DFT results

WP4O12 (space group C2/c) was studied in r2SCAN+U shifted to the HSE06 gap, where its principal index of refraction at λ = 589 nm with vibration direction 43° from c equals 1.73, its index of refraction for b-polarized light (589 nm) equals 1.74 and its real part of the refractive index at 589 nm with the electric field 15° off the a axis equals 1.85.

Within r2SCAN+rVV10 shifted to the HSE06 gap, C8H8Ag2N4O5S (space group P-1) is found to have a real part of the refractive index at 589 nm with the electric field 19° off the a axis of 1.69, a 589 nm refractive index along an indicatrix axis inclined at 26° to b of 1.99 and a principal index of refraction at λ = 589 nm with vibration direction 44° from c of 2.33.

SrCaB2O5 (space group Pbca) was studied in r2SCAN shifted to the HSE06 gap, where its refractive index along the a axis at 589 nm equals 1.67, its index of refraction for b-polarized light (589 nm) equals 1.68 and its refractive index for 589 nm light polarised parallel to the c-axis equals 1.64.

Within r2SCAN+rVV10 shifted to the HSE06 gap, RbInP2Se7 (space group C2) is found to have a principal index of refraction at λ = 589 nm with vibration direction 9° from c of 2.63, an index of refraction for b-polarized light (589 nm) of 2.73 and an index of refraction at 589 nm approximately perpendicular to the bc-plane of 2.87.

LiTlPaS3 (space group Cmcm) was studied in r2SCAN shifted to the HSE06 gap, where its refractive index along the a axis at 589 nm equals 2.51, its index of refraction for b-polarized light (589 nm) equals 2.37 and its refractive index for 589 nm light polarised parallel to the c-axis equals 2.42.

LiPbAuS2 (space group P2/c) was studied in r2SCAN shifted to the HSE06 gap, where its principal index of refraction at λ = 589 nm with vibration direction 26° from c equals 2.99, its real part of the refractive index at 589 nm with the electric field 13° off the a axis equals 3.18 and its index of refraction for b-polarized light (589 nm) equals 3.25.

PbCuO2Cl (space group Cmcm) was studied in r2SCAN shifted to the HSE06 gap, where its refractive index along the a axis at 589 nm equals 3.59, its index of refraction for b-polarized light (589 nm) equals 2.29 and its refractive index for 589 nm light polarised parallel to the c-axis equals 3.14.

Within r2SCAN+U shifted to the HSE06 gap, CeInCl4 (space group C2/c) is found to have a refractive index at 589 nm nearly normal to the ab plane of 1.77, an index of refraction for b-polarized light (589 nm) of 1.78 and a real part of the refractive index at 589 nm with the electric field 4° off the a axis of 1.81.

Within r2SCAN+rVV10 shifted to the HSE06 gap, PbAuF4 (space group P-1) is found to have a real part of the refractive index at 589 nm with the electric field 44° off the a axis of 1.83, a 589 nm refractive index along an indicatrix axis inclined at 20° to b of 2.05 and a principal index of refraction at λ = 589 nm with vibration direction 36° from c of 2.74.

Within r2SCAN shifted to the HSE06 gap with spin–orbit coupling, Bi2OSF2 (space group Pmc21) is found to have a refractive index along the a axis at 589 nm of 2.82, an index of refraction for b-polarized light (589 nm) of 2.58 and a refractive index for 589 nm light polarised parallel to the c-axis of 2.70.

KTl2SbCl6 (space group R3) was studied in r2SCAN+rVV10 shifted to the HSE06 gap, where its real part of the refractive index at 589 nm with the electric field perpendicular to c equals 2.04 and its refractive index for 589 nm light polarised parallel to the c-axis equals 2.00.

Within r2SCAN+U shifted to the HSE06 gap, MnTi2O5 (space group Cmcm) is found to have a refractive index along the a axis at 589 nm of 2.25, an index of refraction for b-polarized light (589 nm) of 2.44 and a refractive index for 589 nm light polarised parallel to the c-axis of 2.28.

Within r2SCAN+rVV10 shifted to the HSE06 gap, HgGaCl3 (space group P21) is found to have a principal index of refraction at λ = 589 nm with vibration direction 10° from c of 2.00, an index of refraction for b-polarized light (589 nm) of 2.02 and an index of refraction at 589 nm approximately perpendicular to the bc-plane of 2.34.

messelite (Ca2Fe(PO4)2·2H2O) was studied in r2SCAN+U shifted to the HSE06 gap, where its principal index of refraction at λ = 589 nm with vibration direction 39° from c equals 1.68, its 589 nm refractive index along an indicatrix axis inclined at 49° to b equals 1.69 and its 589 nm refractive index along an indicatrix axis inclined at 47° to b equals 1.70.

Within r2SCAN+rVV10 shifted to the HSE06 gap, Ag6TaNbTe8 (space group P-4m2) is found to have a real part of the refractive index at 589 nm with the electric field perpendicular to c of 3.36 and a refractive index for 589 nm light polarised parallel to the c-axis of 3.37.

Ag2CuAsS4 (space group I-4) was studied in r2SCAN shifted to the HSE06 gap, where its real part of the refractive index at 589 nm with the electric field perpendicular to c equals 3.72 and its refractive index for 589 nm light polarised parallel to the c-axis equals 3.84.